Computed values

Crystal & Space group & System & Functional & Remark & Result \\
\hline
TaVSe₅ & Pm, #6 & (001) plane strained biaxially by +2%, remaining dimensions unchanged & PBE+D3(BJ) & - & mean distance to the closest neighbouring atom 2.316 Å; shortest V–neighbor distance in the first coordination shell 2.205 Å; longest V bond length in the first coordination shell 2.351 Å \\
marcasite FeS2 & Pnnm & - & DFT-PBE & - & longest S bond length in the first coordination shell 2.263 Å \\
Sr₄Sb₂O & I4/mmm, #139 & keeping the Ba₄Sb₂O lattice & DFT-PBE & doubtful & one-third of the trace of the high-frequency dielectric tensor 9.325; n_avg (long-wavelength limit, mean over directions) 3.054 \\
IrNiGeSi & Pmc2₁, #26 & +3.6% strain along [001], no Poisson relaxation & DFT-r2SCAN & doubtful & strain energy Es 18.17 meV/atom \\